compound  space group  case  functional  r2SCAN+U energy of the highest occupied 4f state [eV]  lowest empty 4f level in r2SCAN+U [eV]
Nd2O3  P-3m1  U: 5, valence: 3  r2SCAN+U, with Nd³⁺ and U = 5 eV  -2.1  4.8
monoclinic Gd<sub>7</sub>BiNb<sub>8</sub>O<sub>32</sub>  C2  U: 5, valence: 3  r2SCAN+U, with Gd³⁺ and U = 5 eV  -5.2  6.8
orthorhombic Gd<sub>3</sub>AlO<sub>6</sub>  Cmc2<sub>1</sub>  U: 5, valence: 3  r2SCAN+U, with Gd³⁺ and U = 5 eV  -4.7  6.9
orthorhombic thulium chromite  -  U: 5, valence: 3  r2SCAN+U, with Tm³⁺ and U = 5 eV  -3.3  3.0